Computed values

crystal, case, method, remark, result
substitutional Cl on the Ir site at the Σ3 (112)[11̄0] symmetric tilt grain boundary of CsCl-type IrAl, one solute atom per 0.88 nm², GGA-PBEsol, not checked against measurements, "change in Griffith work of interfacial separation per solute atom (Rice-Wang, negative if embrittling), solute at the energetically preferred site on either fracture surface -4.95 eV"
interstitial O at the RuAl(110)/N-terminated TiN(111) interface, "one solute atom per 1.64 nm², matched at 13:21 surface cells, rotated by 11.3°, TiN strained by 1.7% and -1.2%", r²SCAN, "this method missed its lab check; an idealized interface, with no sites tried inside the TiN; the host has moments that may be an artifact", "Rice-Wang ΔW_sep per solute, solute retained on the cleaved RuAl surface (< 0 embrittling) -1.62 eV; W_sep(segregated) − W_sep(clean) per unit area, solute on the RuAl fracture surface -0.16 J/m2"
Mn impurity at the Σ5 (210)[001] symmetric tilt grain boundary in face-centered cubic Cu, one solute atom per 0.86 nm², r²SCAN, only its sign was checked against measurements, "change in Griffith work of interfacial separation per solute atom (Rice-Wang, negative if embrittling), solute at the energetically preferred site on either fracture surface 0.08 eV; solute-induced change in work of separation, with the solute at its most stable site on either fracture surface 0.01 J/m2"
Ru at the Σ17 (530)[001] symmetrical tilt grain boundary in body-centred cubic Mo, one solute atom per 0.87 nm², RPBE, only its sign in r2SCAN was checked against measurements, "Rice-Wang change in work of separation per solute atom, solute left in its as-cleaved position (negative if embrittling) 0.11 eV"
interstitial C at the metastable form of the Σ5 (310)[001] symmetric tilt grain boundary in θ-CuAl2, one solute atom per 0.91 nm², GGA-PBEsol, not checked against measurements; a lower structure may exist, "Rice-Wang change in work of separation per solute atom, solute left in its as-cleaved position (negative if embrittling) -0.06 eV"
substitutional P on Al sites at the RuAl(110)/3C-SiC(111) interface (Si-terminated SiC), "one solute atom per 1.64 nm², matched at 13:20 surface cells, rotated by 16.1°, SiC strained by 0.8% and -1.3%", GGA-PBEsol, "the same calculation in r2SCAN missed its lab check; an idealized interface, with no sites tried inside the SiC", "Rice-Wang ΔW_sep per solute, solute retained on the cleaved RuAl surface (< 0 embrittling) -0.10 eV"
Sn impurity at the (101̄2) symmetric tilt boundary with [12̄10] tilt axis in hexagonal close-packed Ru, one solute atom per 0.69 nm², GGA-PBEsol, only its sign in r2SCAN was checked against measurements, "Rice-Wang change in work of separation per solute atom, solute left in its as-cleaved position (negative if embrittling) -0.95 eV"
"C_Si at the CoSi₂(111) (Si-terminated)/TaN(0001) (WC-type, N-terminated) coincidence interface", "one solute atom per 0.86 nm², matched at 7:12 surface cells, rotated by 10.9°, TaN strained by -2.2% and -2.2%", RPBE, "the same calculation in r2SCAN missed its lab check; an idealized interface, with no sites tried inside the TaN; a lower structure may exist; the clean interface may be only metastable; the conductor would break within itself first; the fracture surfaces are metastable", "Rice-Wang ΔW_sep per solute, solute retained on the cleaved CoSi₂ surface (< 0 embrittling) 0.23 eV"
S substituting for Ti at the coincidence interface of C54 TiSi2(001) with Ti-terminated TiN(111), "one solute atom per 1.38 nm², matched at 7:19 surface cells, rotated by 4.2°, TiN strained by -3.1% and -3.6%, with a the shortest axis and c the longest", RPBE, "the same calculation in r2SCAN missed its lab check; an idealized interface, with no sites tried inside the TiN; the host has moments that may be an artifact; the interface was relaxed in a higher electronic state; the conductor would break within itself first", "Rice-Wang ΔW_sep per solute, solute retained on the cleaved TiN surface (< 0 embrittling) -3.08 eV"
interstitial C at the metastable form of the coincidence interface of Al-terminated θ-CuAl2(001) with Ta-terminated WC-type TaN(0001), "one solute atom per 1.08 nm², matched at 3:15 surface cells, rotated by 15°, TaN strained by 0.1% and -3.7%", RPBE, "the same calculation in r2SCAN missed its lab check; an idealized interface, with no sites tried inside the TaN; the clean interface may be only metastable; the conductor would break within itself first; the fracture surfaces are metastable", "Rice-Wang ΔW_sep per solute, solute retained on the cleaved TaN surface (< 0 embrittling) -1.07 eV"
P solute atom at the Σ3 (112) symmetric tilt grain boundary about [11̄0] in fcc Rh, one solute atom per 0.71 nm², RPBE, only its sign in r2SCAN was checked against measurements, "Rice-Wang change in work of separation per solute atom, solute left in its as-cleaved position (negative if embrittling) -0.91 eV"
W-site P at the symmetric tilt grain boundary with (114) boundary plane and [11̄0] tilt axis in C11b WSi₂, one solute atom per 0.82 nm², RPBE, not checked against measurements, "change in Griffith work of interfacial separation per solute atom (Rice-Wang, negative if embrittling), solute at the energetically preferred site on either fracture surface -2.45 eV"
C solute atom at the Σ3 (111) symmetric tilt grain boundary about [11̄0] in fcc Ir, one solute atom per 0.77 nm², r²SCAN, only its sign was checked against measurements, "change in Griffith work of interfacial separation per solute atom (Rice-Wang, negative if embrittling), solute at the energetically preferred site on either fracture surface -2.38 eV; solute-induced change in work of separation, with the solute at its most stable site on either fracture surface -0.50 J/m2"
interstitial N at the coherent interface of C54 TiSi2(001) with O-terminated α-quartz SiO2(0001), "one solute atom per 0.59 nm², matched at 1:1 surface cells, rotated by 0.1°, SiO2 strained by -2.9% and -3.4%, with a the shortest axis and c the longest", r²SCAN, "this method missed its lab check; an idealized interface, with no sites tried inside the SiO2; the host has moments that may be an artifact; the conductor would break within itself first; the fracture surfaces are metastable; the bare oxygen-rich face may have a lower form", "Rice-Wang ΔW_sep per solute, solute retained on the cleaved TiSi₂ surface (< 0 embrittling) 0.27 eV; W_sep(segregated) − W_sep(clean) per unit area, solute on the TiSi₂ fracture surface 0.07 J/m2"
Cl substituting for Ni at the Σ5 (210)[001] symmetric tilt grain boundary in CsCl-type NiAl, one solute atom per 0.73 nm², RPBE, "not checked against measurements; a lower, rearranged form isn't counted", "change in Griffith work of interfacial separation per solute atom (Rice-Wang, negative if embrittling), solute at the energetically preferred site on either fracture surface -4.36 eV"
interstitial O at the coincidence interface of Al-terminated θ-CuAl2(001) with two sheets of graphene, "one solute atom per 1.08 nm², matched at 3:20 surface cells, rotated by 15°, graphene strained by 3.5% and -0.4%", rev-vdW-DF2, "the same calculation in r2SCAN missed its lab check; an idealized interface, with no sites tried inside the graphene", "strengthening/embrittling energy per solute atom in the Rice-Wang model (solute on the cleaved graphene face, embrittling when negative) 4.94 eV"
interstitial N at the coincidence interface of Al-terminated θ-CuAl2(001) with TiN(001), "one solute atom per 0.72 nm², matched at 1:4 surface cells, rotated by 0°, TiN strained by 0.3% and 0.3%", GGA-PBEsol, "the same calculation in r2SCAN missed its lab check; an idealized interface, with no sites tried inside the TiN", "Rice-Wang ΔW_sep per solute, solute retained on the cleaved TiN surface (< 0 embrittling) 2.22 eV"
B at the coincidence interface of Ir(111) with bcc Ta(110), "one solute atom per 0.77 nm², matched at 6:5 surface cells, rotated by 19.5°, Ta strained by 0.8% and -1.3%", GGA-PBEsol, "the same calculation in r2SCAN missed its lab check; an idealized interface, with no sites tried inside the Ta; the conductor would break within itself first", "free-surface minus interface segregation energy per solute atom (Rice-Wang, negative = embrittling), with the solute on the Ta fracture surface -0.24 eV"
interstitial H solute at the symmetric tilt grain boundary of C11b MoSi₂ with boundary plane (112) and tilt axis [11̄0], one solute atom per 0.82 nm², RPBE, not checked against measurements, "Rice-Wang change in work of separation per solute atom, solute left in its as-cleaved position (negative if embrittling) -0.43 eV"
Sb substituting for Si at the coincidence interface of C54 TiSi2(001) with Si-terminated 3C-SiC(111), "one solute atom per 0.59 nm², matched at 3:7 surface cells, rotated by 10.7°, SiC strained by 1.6% and 1%, with a the shortest axis and c the longest", RPBE, "the same calculation in r2SCAN missed its lab check; an idealized interface, with no sites tried inside the SiC; includes a transfer of charge that parted faces wouldn't have", "Rice-Wang ΔW_sep per solute, solute retained on the cleaved SiC surface (< 0 embrittling) -1.80 eV"
Cl substituting for Ni at the metastable form of the coincidence interface of Si-terminated NiSi2(111) with O-terminated α-quartz SiO2(0001), "one solute atom per 0.88 nm², matched at 7:4 surface cells, rotated by 19.1°, SiO2 strained by 2.4% and 2.4%", GGA-PBEsol, "the same calculation in r2SCAN missed its lab check; an idealized interface, with no sites tried inside the SiO2; the partner has distorted; the clean interface may be only metastable; a lower, rearranged form isn't counted; the fracture surfaces are metastable; the conductor would break within itself first; the bare oxygen-rich face may have a lower form", "Rice-Wang ΔW_sep per solute, solute retained on the cleaved NiSi₂ surface (< 0 embrittling) -1.44 eV"
Si substituting for Sc at the coincidence interface of Al₃Sc(111) with Ta-terminated WC-type TaN(0001), "one solute atom per 0.87 nm², matched at 1:4 surface cells, rotated by 0°, TaN strained by -1.6% and -1.6%", r²SCAN, "this method missed its lab check; an idealized interface, with no sites tried inside the TaN; the host has moments that may be an artifact; the conductor would break within itself first", "Rice-Wang ΔW_sep per solute, solute retained on the cleaved TaN surface (< 0 embrittling) -0.44 eV; W_sep(segregated) − W_sep(clean) per unit area, solute on the TaN fracture surface -0.08 J/m2"
Cl replacing Al at the Σ7 (321) symmetric tilt boundary about [1̄11] in CsCl-type RuAl, one solute atom per 1.00 nm², r²SCAN, not checked against measurements; the host has moments that may be an artifact, "Rice-Wang change in work of separation per solute atom, solute left in its as-cleaved position (negative if embrittling) -3.53 eV; segregation-induced change in ideal work of fracture per unit area, solute staying at its as-cleaved site -0.57 J/m2; E(solute at its as-cleaved free-surface site) − E(solute substituted in bulk RuAl) -4.62 eV"
S substituting for Ni at the coincidence interface of NiAl(110) with two sheets of graphene, "one solute atom per 1.04 nm², matched at 9:20 surface cells, rotated by 30°, graphene strained by 0.8% and -1.2%", RPBE+D4, "the same calculation in r2SCAN missed its lab check; an idealized interface, with no sites tried inside the graphene", "Rice-Wang ΔW_sep per solute, solute retained on the cleaved NiAl surface (< 0 embrittling) -0.33 eV"
B segregant at the O-terminated Mo(110)/SiO₂(0001) coincidence interface (SiO₂ as α-quartz), "one solute atom per 1.19 nm², matched at 17:6 surface cells, rotated by 4.7°, SiO2 strained by -0.9% and -4.3%", RPBE, "the same calculation in r2SCAN missed its lab check; an idealized interface, with no sites tried inside the SiO2; the partner has distorted; the conductor would break within itself first; the fracture surfaces are metastable; the bare oxygen-rich face may have a lower form", "free-surface minus interface segregation energy per solute atom (Rice-Wang, negative = embrittling), with the solute on the Mo fracture surface -0.73 eV"
Cl substituting for Mo at the metastable form of the coincidence interface of tetragonal MoSi2(110) with O-terminated α-quartz SiO2(0001), "one solute atom per 1.59 nm², matched at 9:7 surface cells, rotated by 19°, SiO2 strained by 4.4% and 4%", GGA-PBEsol, "the same calculation in r2SCAN missed its lab check; an idealized interface, with no sites tried inside the SiO2; the partner has distorted; the clean interface may be only metastable; a lower, rearranged form isn't counted; the conductor would break within itself first; the fracture surfaces are metastable; the bare oxygen-rich face may have a lower form", "Rice-Wang ΔW_sep per solute, solute retained on the cleaved MoSi₂ surface (< 0 embrittling) -1.16 eV"
titanium substituted for nickel at the (011) twin boundary in MnP-structured NiSi, one solute atom per 0.66 nm², GGA-PBEsol, not checked against measurements, "Rice-Wang change in work of separation per solute atom, solute left in its as-cleaved position (negative if embrittling) -0.49 eV"
P at the coincidence interface of Ru(0001) with Ta-terminated WC-type TaN(0001), "one solute atom per 1.01 nm², matched at 16:13 surface cells, rotated by 13.9°, TaN strained by 2.2% and 2.2%", r²SCAN, "this method missed its lab check; an idealized interface, with no sites tried inside the TaN; the host has moments that may be an artifact; the conductor would break within itself first", "free-surface minus interface segregation energy per solute atom (Rice-Wang, negative = embrittling), with the solute on the Ru fracture surface -1.15 eV; change in work of separation per unit area (solute on the Ru fracture surface) -0.18 J/m2"
S substituting for Al at the Σ3 (111)[1-10] symmetric tilt grain boundary in CsCl-type RhAl, one solute atom per 0.61 nm², GGA-PBEsol, not checked against measurements; the fracture surfaces are metastable, "change in Griffith work of interfacial separation per solute atom (Rice-Wang, negative if embrittling), solute at the energetically preferred site on either fracture surface -2.13 eV"
B at the Mo(110)/TiN(111) coincidence interface with Ti-terminated TiN, "one solute atom per 0.98 nm², matched at 14:13 surface cells, rotated by 0.8°, TiN strained by 0.2% and -2.7%", RPBE, "the same calculation in r2SCAN missed its lab check; an idealized interface, with no sites tried inside the TiN", "Rice-Wang ΔW_sep per solute, solute retained on the cleaved TiN surface (< 0 embrittling) 0.79 eV"
interstitial C at the coincidence interface of tetragonal WSi2(110) with N-terminated TiN(111), "one solute atom per 0.71 nm², matched at 4:9 surface cells, rotated by 0.2°, TiN strained by 1.2% and 0.4%", GGA-PBEsol, "the same calculation in r2SCAN missed its lab check; an idealized interface, with no sites tried inside the TiN", "Rice-Wang ΔW_sep per solute, solute retained on the cleaved TiN surface (< 0 embrittling) -0.67 eV"
H solute atom at the Σ3 (112) symmetric tilt grain boundary about [11̄0] in fcc Al, one solute atom per 0.78 nm², GGA-PBEsol, only its sign in r2SCAN was checked against measurements, "Rice-Wang change in work of separation per solute atom, solute left in its as-cleaved position (negative if embrittling) -0.26 eV"